First-principles data

MgGeF6 (Fm-3m), p-type carriers; HSE06 + SOC; Seebeck coefficient α for a doping density of 1e+18/cm³ at 300 K 810 uV/K; Seebeck coefficient α for a doping density of 1e+19/cm³ at 300 K 612 uV/K; Seebeck coefficient α for a doping density of 1e+20/cm³ at 300 K 414 uV/K; Seebeck coefficient α for a doping density of 1e+21/cm³ at 300 K 217 uV/K
BaAl(BO3)F2 (P-62c), electrons; r2SCAN + SOC; Seebeck coefficient α for a doping density of 1e+18/cm³ at 900 K -537 uV/K; Seebeck coefficient α for a doping density of 1e+19/cm³ at 900 K -341 uV/K; Seebeck coefficient α for a doping density of 1e+20/cm³ at 900 K -160 uV/K
Ag3NbSe2S2 (Cmm2); r2SCAN and r2SCAN+rVV10 (remark: signs depend on the cell's orientation); r33^el 0.92 pm/V; r51^el -0.69 pm/V; r23^el 0.46 pm/V; r13^el -0.69 pm/V; r42^el 0.47 pm/V
MgMnGa4Se8 (P-4); HSE06 hybrid DFT; high-frequency dielectric constant 6.00; n 2.45; birefringence δ 0.042; sub-bandgap reflectance 0.177; electronic polarisability 51.9 Å³ per formula unit